According to LAK, AlYBi₂O₆ (P4/mmm, #123) (remark: doubtful: it includes the strain energy of another functional's geometry) has an energy of formation of -2.00 eV/atom.

At the PET-OMAD-S (machine-learned potential) level, ordered Ge₀.₁₂₅Si₀.₈₇₅C (P3m1, #156) shows an energy of formation of -0.18 eV/atom.

According to GW (G0W0@LDA), CaSiO3 (Pm-3m) (on the lattice of PbSiO3) has a calculated band gap of 3.81 eV.

At the PET-OMat-S (machine-learned potential) level, titanium arsenide (P6₃/mmc, #194) shows a volume of 17.5 Å³/atom.

According to PET-OMat-S (machine-learned potential), InGaAsSb (R3m) has a volume of 29.8 Å³/atom.

According to DFT-LDA, YGa2N3 (P21/m) has a hole mass (harmonic mean over directions) of 0.842 m_e.

At the MACE-MPA-0+D3(BJ) (machine-learned potential) level, Sn₇MgO₈ (I4mm, #107) (+3.6% shear deformation between [100] and [001]) shows an energy relative to the unstrained cell of 1.322 meV/atom and a shear stress of 0.640 GPa.

At the DFT-LDA level, a sheet of ZrSnS4 (+0.5% biaxial strain in its plane) shows an energy relative to the unstrained cell of 0.523 meV/atom and a mean in-plane stress, positive in tension of 0.437 N/m.

According to GGA-PBEsol, Zn₃Cd₃STe₅ (P3m1, #156) (using the Hg₃Zn₃STe₅ cell parameters) has a calculated smallest direct gap of 0.388 eV.

According to GGA-PBEsol, InRh₃Fe₂ (P3̄m1, #164) ((112̄0) in-plane biaxial strain of -1%) has a volume of 14.0 Å³/atom.

According to PBE+D3(BJ), HfZrSnS6 (P3m1) (+1% biaxial strain in the (0001) plane) has an energy relative to the unstrained cell of 1.926 meV/atom and a mean in-plane stress, positive in tension of 1.559 GPa.

According to MACE-MPA-0+D3(BJ) (machine-learned potential), HfZrS2Se2 (P-3m1) (remark: without LO-TO splitting) has a top optical phonon of 314 cm-1.

According to SevenNet-0 (machine-learned potential), AlMo₄CP₂ (P3̄m1, #164) has an elastic constant C44 of 49.50 GPa, a Poisson's ratio (Hill average) of 0.390, a longitudinal speed of sound in a polycrystal of 6.159 km/s, a transverse speed of sound in a polycrystal of 2.620 km/s and an elastic Debye temperature of 363.6 K.

According to GGA-PBE, ordered Mg₀.₄Zn₀.₆O (R3m, #160) has a mean electron mass of 0.23 m_e.

According to GGA-PBEsol, GeSi5 (Imm2) has a volume of 20.5 Å³/atom.

At the MACE-MPA-0 (machine-learned potential) level, Ti₆CN₅ (P2/m, #10) (-1.5% axial strain in the [010] direction) shows a volume of 9.5 Å³/atom.

At the DFT-LDA level, Sn3S5Se (P3m1) shows a mean electron mass of 0.31 m_e.

According to revTPSS, IrHfSi (P6̄2m, #189) (remark: doubtful: it includes the strain energy of another functional's geometry) has an energy of formation of -1.13 eV/atom.

According to GGA-PBE, ordered CdS₀.₅Se₀.₅ (P4̄m2, #115) has a density of 4.998 g/cm³, a mean distance to the nearest neighbour of 2.616 Å, a lattice constant a of 4.291 Å, a lattice constant c of 12.12 Å and a mean distance from the Cd site to its 4 nearest neighbours of 2.627 Å.

According to GGA-PBE, ordered ZnSe₀.₅Te₀.₅ (R3m, #160) has a lowest optical phonon at the zone centre (negative if imaginary) of 44.99 cm⁻¹.

According to GGA-PBEsol, MgSi₂ (R3̄m, #166) (+1.6% axial strain in the [0001] direction) has a mean transverse strain of -0.253 %.

According to CHGNet 0.3.0 (machine-learned potential), Pt2GeSi (P21/m) (+1% biaxial strain in the (001) plane, other dimensions held) (remark: doubtful: it relaxed to a cell whose proportions differ from the given one's by over 8%) has an energy relative to the unstrained cell of 2.596 meV/atom and a mean in-plane stress, positive in tension of 2.459 GPa.

According to PET-OMat-S (machine-learned potential), Ta₂W₂Ti (Cm, #8) (-2.4% axial strain in the [001] direction) has a volume of 16.9 Å³/atom.

At the B3LYP level, ordered Al₀.₇₅In₀.₂₅P (P4̄3m, #215) (-0.5% axial strain in the [001] direction) shows a calculated band gap of 3.00 eV.